optB88-vdW//rev-vdW-DF2 gives *CH$_{2}$C(O)O + *O → *CHC(O)O + *OH on Mo(321) (remark: not checked against measurements) an energy change of the surface reaction, each species adsorbed on its own of 0.35 eV.
r2SCAN+rVV10//rev-vdW-DF2 gives AlClI$_{2}$(ads) → AlClI(ads) + I(ads) on CoAl(110) with mixed Al/Co termination (remark: this method puts whole depositions too far uphill; an adsorbate has partly split; a bond is so stretched that an adsorbate may be little more than its pieces; the slab's lower magnetic state isn't used) an energy change of the surface reaction, each species adsorbed on its own of -0.57 eV.
HSE06-D3(BJ)//r2SCAN+rVV10 with a CCSD(T) cluster correction predicts that the etch step (*O)3Si(OCH3) + HF(g) + H2O(g) → (*O)2SiF(OCH3) + *OH + H2O(g) (HF breaking the Si-O back bond, with H2O as the proton's relay) on α-cristobalite SiO2(101) with 4.9 single silanols per nm² (1.63 nm² cell) (remark: not checked against measurements; the product is barely a minimum) has an energy of the adsorbed products relative to the separated reactants of -0.09 eV.
rev-vdW-DF2//r2SCAN+rVV10 predicts that the reaction Ru(tmm)(CO)3 → Ru(tmm)(CO)2* + CO* (Ru(tmm)(CO)3 = tricarbonyl(trimethylenemethane)ruthenium) on bare Co(0001) (0.84 nm² cell) (remark: not checked against measurements) has an energy of the adsorbed products relative to the separated reactants of -3.00 eV.
r2SCAN+rVV10//rev-vdW-DF2 predicts that the reaction CH3CH2CH2CH2* → CH3CH2CHCH2* + H* on Ru(0001) (remark: not checked against measurements) has an energy change of the surface reaction, each species adsorbed on its own of -0.63 eV.
r2SCAN+rVV10 predicts that the reaction O-H* + HfCp(NMe2)3 → O-Hf(C5H5)(NMe2)2* + HNMe2 (HfCp(NMe2)3 = (cyclopentadienyl)tris(dimethylamido)hafnium) at a full inhibitor layer of iodoethane (bound by EtI → C2H5* + I*; 1.7 per nm²) on amorphous HfO2 with 6.7 OH per nm² (1.19 nm² cell) (remark: not checked against measurements; one patch of a glass that a learned potential made) has a reaction energy between isolated reactants and isolated products of -1.00 eV.
optB88-vdW//rev-vdW-DF2 gives *SiHI$_{2}$ → *SiHI + *I on NiSi$_{2}$(111) (Si-terminated) (remark: not checked against measurements) an energy change of the surface reaction, each species adsorbed on its own of -0.03 eV.
r2SCAN+rVV10 predicts that the reaction O-H* + HfCl4 → O-HfCl3* + HCl at a full inhibitor layer of 3-hexyne (bound by hexyne + H* → C6H11*; 2.7 per nm²) on amorphous TiO$_{2}$ with 4.1 OH/nm² (A = 1.46 nm² per cell) (remark: not checked against measurements; one patch of a glass that a learned potential made) has an energy of the adsorbed products relative to the separated reactants of -0.98 eV.
optB88-vdW//rev-vdW-DF2 predicts that SiF$_{3}$* → SiF$_{2}$* + F* on the Si/Ti-terminated C54-TiSi$_{2}$(131) surface (lattice parameters a < b < c) (remark: not checked against measurements) has an energy change of the surface reaction, each species adsorbed on its own of -0.46 eV.
r2SCAN+rVV10//rev-vdW-DF2 predicts that the elementary step N$_{2}$* → 2N* on the Cu(111) surface (remark: not checked against measurements) has an energy change of the surface reaction, each species adsorbed on its own of 2.29 eV.
RPBE//rev-vdW-DF2 gives the reaction Al(dmap)I* → Al(dmap)* + I* on Al-terminated θ-CuAl2(001) (dmap: 1-dimethylamino-2-propoxide) (remark: this method puts whole depositions too far uphill) an energy change of the surface reaction, each species adsorbed on its own of 0.29 eV.
r2SCAN+rVV10//rev-vdW-DF2 predicts that the reaction CH2NH2* → CH2NH* + H* on Al-terminated RuAl(100) (remark: not checked against measurements) has an energy change of the surface reaction, each species adsorbed on its own of 0.58 eV.